DFT results

cubic Cu (Fm$\bar{3}$m), Zr_Cu at the (111) extrinsic stacking fault / r2SCAN (remark: this method missed its lab check) / Δγ per 1% of sites (dilute random solution estimate): -3.4 mJ/m²
Ru (Fm-3m), Mg on Ru's site at the intrinsic stacking fault on (111) / r2SCAN (VASP) (remark: this method missed its lab check; the reference site may not be converged) / Δγ per 1% of sites (dilute random solution estimate): 12.7 mJ/m²